First-principles data

[r²SCAN] orthorhombic PtSi in Pnma, Al substituting for Si, 12.5% Al: D(E) averaged from about 0.4 eV below to about 0.4 eV above E_F = 0.208 states/eV per atom